According to mBJ, Cd₅(SH)S₄Cl in No. 31 has a calculated mBJ band gap of 2.87 eV.